DFT results

With PET-MAD-S 1.6+D3(BJ) (machine-learned potential), we obtain for Ca3PBrCl2 (P4/mmm, no. 123) a modulus of rigidity (Hill average) of 29.62 GPa, a Young's modulus (Voigt–Reuss–Hill average) of 71.85 GPa, an elastic stiffness coefficient c11 of 99.60 GPa, an elastic stiffness coefficient c12 of 10.01 GPa, an elastic stiffness coefficient c13 of 12.15 GPa and an elastic stiffness coefficient c33 of 107.8 GPa. With PBEsol, we obtain for CdMn3Ge2 (P6/mmm, no. 191) a modulus of rigidity (Hill average) of 61.93 GPa, a Young's modulus (Voigt–Reuss–Hill average) of 156.1 GPa, an elastic stiffness coefficient c11 of 171.6 GPa, an elastic stiffness coefficient c12 of 42.08 GPa, an elastic stiffness coefficient c13 of 91.33 GPa and an elastic stiffness coefficient c33 of 215.2 GPa. With PET-OMat-S (machine-learned potential), we obtain for SnNi3 (I4/mmm, no. 139) a modulus of rigidity (Hill average) of 55.49 GPa, a Young's modulus (Voigt–Reuss–Hill average) of 149.5 GPa, an elastic stiffness coefficient c11 of 223.6 GPa, an elastic stiffness coefficient c12 of 114.9 GPa, an elastic stiffness coefficient c13 of 148.4 GPa and an elastic stiffness coefficient c33 of 197.1 GPa. Calculations on Mg5Hg2S4Se3 (R3m, no. 160) with PET-OMAD-S (machine-learned potential) yield a modulus of rigidity (Hill average) of 13.94 GPa, a Young's modulus (Voigt–Reuss–Hill average) of 38.34 GPa, an elastic stiffness coefficient c11 of 71.54 GPa, an elastic stiffness coefficient c12 of 46.12 GPa, an elastic stiffness coefficient c13 of 36.88 GPa and an elastic stiffness coefficient c33 of 79.01 GPa. Calculations on CdBa2SeO6 (Fm-3m, no. 225) with vdW-DF3-opt2 yield a modulus of rigidity (Hill average) of 63.45 GPa, a Young's modulus (Voigt–Reuss–Hill average) of 161.9 GPa, an elastic stiffness coefficient c11 of 202.6 GPa, an elastic stiffness coefficient c12 of 79.58 GPa, an elastic stiffness coefficient c44 of 64.79 GPa and a νH of 0.276. Calculations on ordered Mg0.5Zn0.5Se (I-42d, no. 122) with PBEsol yield a modulus of rigidity (Hill average) of 20.08 GPa, a Young's modulus (Voigt–Reuss–Hill average) of 53.79 GPa, an elastic stiffness coefficient c11 of 72.81 GPa, an elastic stiffness coefficient c12 of 47.28 GPa and an elastic stiffness coefficient c13 of 48.00 GPa. With MACE-MPA-0 (machine-learned potential), we obtain for RhCuF6 (P-31c, no. 163) a modulus of rigidity (Hill average) of 23.50 GPa, a Young's modulus (Voigt–Reuss–Hill average) of 57.59 GPa, an elastic stiffness coefficient c11 of 59.34 GPa, an elastic stiffness coefficient c12 of 13.17 GPa, an elastic stiffness coefficient c13 of 22.82 GPa and an elastic stiffness coefficient c33 of 86.77 GPa. With r2SCAN, we obtain for CsScS2 (P63/mmc) a modulus of rigidity (Hill average) of 30.78 GPa, a Young's modulus (Voigt–Reuss–Hill average) of 76.73 GPa, an elastic stiffness coefficient c11 of 90.67 GPa, an elastic stiffness coefficient c12 of 30.47 GPa and an elastic stiffness coefficient c13 of 25.97 GPa.